Calculated properties

Formula	Symmetry	Case	Method	Formation energy (E_F = E_g/2) [eV]
Sr2CoTaO6	Fm-3m	interstitial H, in the growth that favours it most	r2SCAN with HSE06 band edges	0.84